* NiFeP (space group P4/nmm, tetragonal): SevenNet-l3i5 (machine-learned potential) formation energy -0.52 eV per atom
* Ti3RuCd2 (space group P4/mmm): vdW-DF formation energy -0.23 eV per atom
* SnMo2TiS8 (space group P2/m, monoclinic): rVV10 formation energy -0.75 eV per atom
* CdZn3RhSc (space group R3m, rhombohedral): mBEEF formation energy -0.39 eV per atom
* NiCo3V2 (space group Cmmm, orthorhombic): MS-PBEl formation energy -0.15 eV per atom
* Si5C3Sn2 (space group Imm2, orthorhombic): r²SCAN formation energy 0.22 eV per atom
* Pt2NbSe3Te3 (space group P3m1, trigonal): r²SCAN (remark: doubtful: it includes the strain energy of another functional's geometry) formation energy -0.45 eV per atom
* Sn2AuSrSi (space group I4mm, tetragonal): r²SCAN+rVV10 formation energy -0.43 eV per atom
* VGeS4 (space group I41md): r²SCAN formation energy -0.49 eV per atom
* Sn2AlFe4V (space group R-3m, rhombohedral): RPA@r²SCAN formation energy -0.06 eV per atom
* Ga3Tl3SeS2Te3 (space group P1, triclinic): DFT-LDA (remark: doubtful: it includes the strain energy of another functional's geometry) formation energy -0.22 eV per atom
* V3ZrP2 (space group I4mm, tetragonal): GGA-PBEsol formation energy -0.93 eV per atom
* Sr2IrH5 (space group I4mm): GGA-PBEsol formation energy -0.65 eV per atom
* MgV2O6 (space group C2/m): HSE formation energy -2.54 eV per atom; vs experimental value: formation enthalpy = -2200.5 kJ/mol, or -2.5341 eV/atom (298 K)
* Nb4MoC2N3 (space group P-6m2): HSE formation energy -0.87 eV per atom
* SnZrO4 (space group Cmmm, orthorhombic): SevenNet-l3i5 (machine-learned potential) formation energy -2.46 eV per atom
* ordered In0.5Ga0.5Te (space group Cm, monoclinic): DFT-LDA formation energy -0.24 eV per atom
* AgIrCu2 (space group Pmmm, orthorhombic): rSCAN (remark: doubtful: it includes the strain energy of another functional's geometry) formation energy 0.21 eV per atom
* PbZn2SiN4 (space group Pm, monoclinic): optB88-vdW (remark: doubtful: it includes the strain energy of another functional's geometry) formation energy -0.23 eV per atom
* NbZrCSi (space group P-3m1, trigonal): SG4 formation energy -0.78 eV per atom
* GaZn2Y (space group Amm2, orthorhombic): SOGGA (remark: doubtful: it includes the strain energy of another functional's geometry) formation energy -0.47 eV per atom
* NaRbK2OI2 (space group I4mm): r²SCAN formation energy -1.54 eV per atom
* TlCl2Br (space group Cm, monoclinic): r²SCAN+D3(BJ) formation energy -0.88 eV per atom
* AlNiAs (space group F-43m, cubic): DFT-LDA formation energy -0.45 eV per atom
* Ti4WCo3 (space group P4/mmm): r²SCAN formation energy -0.20 eV per atom
* Bi2Hf3 (space group R-3m, rhombohedral): DFT-LDA formation energy -0.17 eV per atom
* GaYO3 (space group R-3c, rhombohedral): WC formation energy -2.75 eV per atom
* ZnLi3 (space group Fm-3m, cubic): MACE-MPA-0 (machine-learned potential) formation energy -0.10 eV per atom
* Ge9C (space group R3m, rhombohedral): r²SCAN+rVV10+SOC formation energy 0.27 eV per atom
* Ir2MoMg (space group P4/mmm, tetragonal): LAK (remark: doubtful: it includes the strain energy of another functional's geometry) formation energy -0.41 eV per atom
* AlHfSe (space group P4/nmm, tetragonal): MACE-MPA-0 (machine-learned potential) formation energy -0.76 eV per atom
* KY2NbO6 (space group R3): DFT-LDA (remark: doubtful: it includes the strain energy of another functional's geometry) formation energy -3.35 eV per atom